DFT results

wurtzite Al₀.₆₇Sc₀.₃₃N(0001) thin-film capacitor with its top and bottom Pt(111) electrodes shorted together, 8 cation planes thick, ordered alloy with zigzag chains of the rarer cation, at +2% biaxial strain, fcc Pt strained to fit the film, abrupt single-domain model by PBEsol on r²SCAN+rVV10 geometries (remark: the same calculation in r2SCAN+rVV10 missed its lab check; includes any change in the interface's bonding) => change in the electron barrier on polarization switching (pointing away from the electrode minus toward it) -0.10 eV
wurtzite Al₀.₈₆Sc₀.₁₄N(0001) thin-film capacitor with its top and bottom Cu(111) electrodes shorted together, 8-cation-layer monodomain film, zigzag-chain ordering of the minority cation, abrupt interfaces, face-centered cubic copper strained to match by PBEsol on r²SCAN+rVV10 geometries (remark: the same calculation in r2SCAN+rVV10 missed its lab check; includes any change in the interface's bonding) => change in the electron barrier on polarization switching (pointing away from the electrode minus toward it) 0.11 eV
NiAl(001)/PbTiO₃(001)/NiAl(001) capacitor (P4mm film, Ni-terminated electrodes) under short-circuit boundary conditions, PbO-terminated film of 17 cation planes, NiAl electrodes (CsCl structure) coherently strained to the film, sharp interfaces, monodomain by r²SCAN+rVV10 (remark: this method missed its lab check; includes any change in the interface's bonding) => change in the electron barrier on polarization switching (pointing away from the electrode minus toward it) 0.68 eV, change in the electron barrier on polarization switching (pointing away from the electrode minus toward it, scaled to a thick film) 0.75 eV, effective screening length 0.036 Å
polar tetragonal (P4mm) PbTiO₃(001) slab between the (001) faces of two short-circuited palladium electrodes, 17 cation planes thick, ending in PbO, fcc Pd strained to fit the film, abrupt single-domain model by TASK on r²SCAN+rVV10 geometries (remark: the same calculation in r2SCAN+rVV10 missed its lab check; includes any change in the interface's bonding) => change in the electron barrier on polarization switching (pointing away from the electrode minus toward it) 0.96 eV
shorted BaTiO₃ FeCAP (P4mm phase, (001) orientation) with MoO₂-terminated SrMoO₃(001) on both sides, tFE = 17 cation layers, BaO-terminated, cubic perovskite SrMoO₃ strained to the FE lattice, sharp interfaces, single domain by PBEsol on r²SCAN+rVV10 geometries (remark: the same calculation in r2SCAN+rVV10 missed its lab check; carriers spilled into the film in r2SCAN+rVV10, so barriers and fields reflect a pinned band edge, not the interface; includes any change in the interface's bonding) => change in the electron barrier on polarization switching (pointing away from the electrode minus toward it) 0.50 eV
a shorted capacitor of polar (Pca21) Hf0.5Zr0.5O2 (111) between N-ended VN(111) electrodes, 6 cation planes thick, ordered alloy, rock-salt VN strained to fit the film, abrupt single-domain model, polarization counted from cubic fluorite by LDA on r²SCAN+rVV10 geometries (remark: the same calculation in r2SCAN+rVV10 missed its lab check; the electrode is strained by up to 6.9%; an electrode reconstructed; includes any change in the interface's bonding) => change in the electron barrier on polarization switching (pointing away from the electrode minus toward it) 0.11 eV
a shorted capacitor of polar (Pca21) Hf0.5Zr0.5O2 (001) between Rh(110) electrodes, 8 cation planes thick, ordered alloy, fcc Rh strained to fit the film, abrupt single-domain model, polarization counted from cubic fluorite by RPBE on r²SCAN+rVV10 geometries (remark: the same calculation in r2SCAN+rVV10 missed its lab check; includes any change in the interface's bonding) => change in the electron barrier on polarization switching (pointing away from the electrode minus toward it) -0.11 eV
(111)-oriented polar orthorhombic Hf₀.₅Zr₀.₅O₂ (space group Pca2_1) between short-circuited (0001)-oriented ruthenium electrodes, 6 cation planes thick, ordered alloy, hcp Ru strained to fit the film, abrupt single-domain model, polarization counted from cubic fluorite, with 1/2 O removed and 1/2 F added for each outermost cation at its top interface, at the bottom electrode by LDA on r²SCAN+rVV10 geometries (remark: the same calculation in r2SCAN+rVV10 missed its lab check; includes any change in the interface's bonding) => change in the electron barrier on polarization switching (pointing away from the electrode minus toward it) -0.24 eV
wurtzite-type ZnO(0001) capacitor with Si-terminated NiSi₂(111) electrodes at zero bias, 8 cation layers thick, fluorite-structure NiSi₂ strained to match the film, single domain with abrupt interfaces by PBEsol with a finer k-mesh on r²SCAN+rVV10 geometries (remark: the same calculation in r2SCAN+rVV10 missed its lab check; carriers spilled into the film in r2SCAN+rVV10, so barriers and fields reflect a pinned band edge, not the interface; includes any change in the interface's bonding) => change in the electron barrier on polarization switching (pointing away from the electrode minus toward it) -0.47 eV
polar tetragonal (P4mm) PbTiO₃(001) slab between the (001) faces of two short-circuited platinum electrodes, 17 cation planes thick, ending in PbO, fcc Pt strained to fit the film, single domain, with Ba in place of all the outermost cations at its top interface, at the bottom electrode by LDA on r²SCAN+rVV10 geometries (remark: the same calculation in r2SCAN+rVV10 missed its lab check; carriers spilled into the film in r2SCAN+rVV10, so barriers and fields reflect a pinned band edge, not the interface; an interface reacted; includes any change in the interface's bonding) => change in the electron barrier on polarization switching (pointing away from the electrode minus toward it) 0.25 eV
a shorted capacitor of wurtzite AlN (0001) between Hf-ended HfN(111) electrodes, 8 cation planes thick, rock-salt HfN strained to fit the film, abrupt single-domain model by TASK on r²SCAN+rVV10 geometries (remark: the same calculation in r2SCAN+rVV10 missed its lab check; includes any change in the interface's bonding) => change in the electron barrier on polarization switching (pointing away from the electrode minus toward it) -1.73 eV
shorted KNbO₃ FeCAP (P4mm phase, (001) orientation) with SrO-terminated SrVO₃(001) on both sides, tFE = 17 cation layers, NbO₂-terminated, cubic perovskite SrVO₃ strained to the FE lattice, sharp interfaces, single domain by LDA on r²SCAN+rVV10 geometries (remark: the same calculation in r2SCAN+rVV10 missed its lab check; sensitive to the k-mesh; carriers spilled into the film in r2SCAN+rVV10, so barriers and fields reflect a pinned band edge, not the interface; includes any change in the interface's bonding) => change in the electron barrier on polarization switching (pointing away from the electrode minus toward it) 0.12 eV